DFT results

LuScTa2O8 (P2), -0.75% biaxial strain in the (001) plane by MACE-MPA-0+D3(BJ) (machine-learned potential) => volume 12 Å³/atom
Cd2Zn3Se4Te (Imm2), +3% biaxial strain in the (001) plane, other dimensions held by PBE => mean electron effective mass 0.05 m_e